We ran HSE06 with spin–orbit coupling on holes in Cd$_2$HgSeTe$_2$ [#36] and found that its S (600 K, doping 1e+18 cm⁻³) is 568 μV/K, its S (600 K, doping 1e+19 cm⁻³) is 372 μV/K, its S (600 K, doping 1e+20 cm⁻³) is 188 μV/K and its S (600 K, doping 1e+21 cm⁻³) is 57 μV/K.
We ran HSE06 with spin–orbit coupling on electrons in Al2MoO6 [P42/mnm] and found that its S (600 K, doping 1e+18 cm⁻³) is -610 μV/K, its S (600 K, doping 1e+19 cm⁻³) is -413 μV/K, its S (600 K, doping 1e+20 cm⁻³) is -222 μV/K and its S (600 K, doping 1e+21 cm⁻³) is -80 μV/K.